Calculated properties

When the reaction Cr(acac)* + F* + Hacac(g) → Cr(acac)2* + HF(g) at a top Cr atom (originally bonded to 5 F) on five-coordinate site of CrF3(01-12) (surface unit cell of 1.27 nm²) is calculated with r²SCAN+rVV10 (remark: not checked against measurements; a state may be metastable; crowded by its periodic images), the ligand uptake energy (negative = exothermic) is -0.52 eV.

We ran ωB97M-V/SMD//B3LYP-D4 on the first TS of the aqueous TaO(OH)2-OTaO(OH)2 + H3PO4 reaction (Ta-O bond breaking, cluster model of Ta2O5) (2 further explicit waters, etchant at 1 mol/L, a path on which the metal first binds the new group; at this point: Ta-O forms) and found that its WBI of the Ta–O bond to the leaving group is 0.93, its q_IAO(central Ta) is 2.02 e, its net atomic charge of the leaving O from IAO population analysis is -0.81 e and its Wiberg bond index of the forming Ta–O bond is 0.05.

We ran PBEsol on r²SCAN geometries on vacancy-assisted Bi migration in tetragonal copper dialuminide (CuAl2) (No. 140) (replacing aluminum, with an aluminum-site vacancy as its partner) (remark: the same calculation in r2SCAN missed its lab check; an upper bound) and found that its E_a for diffusion at constant c_v is 0.45 eV.

When a Mn atom (in HMnS; bonded to S, and to 2 O of the surface) of the adsorbed product of the step O-Mn(EtCp)* + H2S → O-Mn(SH)* + EtCpH (earlier: Mn(EtCp)2 binds at O-H and loses EtCp as EtCpH) on α-cristobalite SiO2(101) surface with 4.9 single silanol groups per nm² (adsorbate coverage of 0.61 per nm²) is calculated with r²SCAN ΔSCF on r²SCAN+rVV10 geometries (remark: its lab check passed, but had no case like this; its calibration, in a metal, may not carry over; the product may have lower forms; less sure, as electrons probably drifted into a level that the hole pulls down; about the mean of a spin-split line; less sure for a transition metal in a compound), the Mn 2p3/2 binding energy (referenced to the vacuum level of the adsorbate-free surface, calibrated to one measured line) is 646.92 eV.